Simulation summary

| Formula | Symmetry | Case | Theory | Remark | Result |
|---|---|---|---|---|---|
| Ga3NiLa2 | #25 | - | r2SCAN+rVV10 | - | average DOS within approximately ±0.2 eV of the Fermi level 0.810 states/eV per atom |
| B2 rhodium aluminide | #221 | -2% biaxial strain parallel to (110) | r2SCAN+rVV10 | - | average DOS within approximately ±0.2 eV of the Fermi level 0.257 states/eV per atom; average Fermi velocity 5.821 10⁵ m/s; E_strain 15.20 meV atom⁻¹; average in-plane normal stress (+ tensile, − compressive) -9.534 GPa |
| AgSrSi3 | #107 | with the lattice vectors of SrAgGe3 | hybrid DFT (HSE06) | - | average DOS within approximately ±0.2 eV of the Fermi level 0.220 states/eV per atom |
| WSeTe | C2/m | -3% biaxial strain in the (100) plane | r2SCAN+D3(BJ) | - | average DOS within approximately ±0.2 eV of the Fermi level 0.261 states/eV per atom; E_strain 29.10 meV atom⁻¹; average in-plane normal stress (+ tensile, − compressive) -6.535 GPa |
| Zr6Si2P | #189 | with the lattice vectors of Zr6Al2P | AM05 | - | average DOS within approximately ±0.2 eV of the Fermi level 0.405 states/eV per atom |
| chromium heminitride (Cr2N) | #194 | - | hybrid DFT (HSE06) | - | average DOS within approximately ±0.2 eV of the Fermi level 0.666 states/eV per atom |
| W3Te | Pm-3n | - | r2SCAN-L | - | average DOS within approximately ±0.2 eV of the Fermi level 0.644 states/eV per atom |
| SrGaN | P4/nmm | -3% uniaxial strain along [100], other dimensions held | mBEEF | - | average DOS within approximately ±0.2 eV of the Fermi level 0.169 states/eV per atom; E_strain 4.519 meV atom⁻¹; tension-positive uniaxial stress -2.526 GPa |
| Sn3InAu4 | #25 | with the lattice vectors of Au4AgSn3 | r2SCAN+SOC | - | average DOS within approximately ±0.2 eV of the Fermi level 0.297 states/eV per atom |
| Cu2SnTe3 | Imm2 | - | r2SCAN+SOC | - | average DOS within approximately ±0.2 eV of the Fermi level 0.093 states/eV per atom |
| NbPd2 | Cmcm | on the lattice of NbNi2 | hybrid DFT (HSE06) | - | average DOS within approximately ±0.2 eV of the Fermi level 0.550 states/eV per atom |
| bismuth oxytelluride (Bi2O2Te) | #139 | +1.6% biaxial strain parallel to (001) | TM | - | average DOS within approximately ±0.2 eV of the Fermi level 0.055 states/eV per atom; E_strain 4.897 meV atom⁻¹; average in-plane normal stress (+ tensile, − compressive) 2.628 GPa |
| WMo3 | P4/nmm | - | rSCAN | doubtful | average DOS within approximately ±0.2 eV of the Fermi level 0.475 states/eV per atom |
| PtBaTe | #109 | - | r2SCAN+SOC | - | average DOS within approximately ±0.2 eV of the Fermi level 0.040 states/eV per atom |
| AlAuIn2Sb2P2 | #1 | with the lattice vectors of In2GaAlSb2P2 | hybrid DFT (HSE06) | - | average DOS within approximately ±0.2 eV of the Fermi level 0.504 states/eV per atom |
| In2AuPd | #123 | under 5 GPa pressure | PBEsol+SOC | - | average DOS within approximately ±0.2 eV of the Fermi level 0.258 states/eV per atom; average Fermi velocity 10.49 10⁵ m/s |
| platinum monosilicide (PtSi) | #221 | - | DFT (LDA) | - | average DOS within approximately ±0.2 eV of the Fermi level 0.322 states/eV per atom; average Fermi velocity 10.34 10⁵ m/s |
| AuNi4 | #12 | with the lattice vectors of Pt4Au | DFT (PBEsol) | - | average DOS within approximately ±0.2 eV of the Fermi level 1.903 states/eV per atom; spin polarization near the Fermi level -80.44 %; highest spin moment of any atom 0.759 μB |
| Hf2GaC | R-3m | - | SCAN+rVV10 | - | average DOS within approximately ±0.2 eV of the Fermi level 0.258 states/eV per atom; average Fermi velocity 6.922 10⁵ m/s |
| AlCu4Ti | #65 | - | MS2 | - | average DOS within approximately ±0.2 eV of the Fermi level 0.286 states/eV per atom |
| SnCrO2 | #194 | - | r2SCAN+rVV10 | - | average DOS within approximately ±0.2 eV of the Fermi level 0.101 states/eV per atom; spin polarization near the Fermi level 4.37 %; highest spin moment of any atom 2.622 μB |
| GaZnRhIr | #216 | +1.5% biaxial strain parallel to (110) | DFT (PBEsol) | - | average DOS within approximately ±0.2 eV of the Fermi level 0.255 states/eV per atom; average Fermi velocity 8.779 10⁵ m/s; E_strain 6.997 meV atom⁻¹; average in-plane normal stress (+ tensile, − compressive) 5.407 GPa |
| Rh3Mg2In | P4/mmm | - | MS-PBEl | - | average DOS within approximately ±0.2 eV of the Fermi level 0.389 states/eV per atom |
| Al6Zr2Sc | #191 | with the lattice vectors of ScZr2Ga6 | SCAN+rVV10 | - | average DOS within approximately ±0.2 eV of the Fermi level 0.382 states/eV per atom |